Simulation summary

Calculations on As7In8Sb (P-4m2) with hybrid DFT (HSE06) yield a theoretical largest Eg near the Fermi energy of 0.247 eV and a theoretical electronic gap between occupied and empty levels of 0.247 eV.
With r2SCANh, we obtain for a lead-for-thallium substitution (Pb_Tl) in NaOTl (Pmmn) (1 in 8) a theoretical largest Eg near the Fermi energy of 0.840 eV, a theoretical electronic gap between occupied and empty levels of 0.212 eV, a net spin magnetization integrated over the cell of 1 μ_B and a highest spin magnetic moment among all atomic sites of 0.061 μ_B.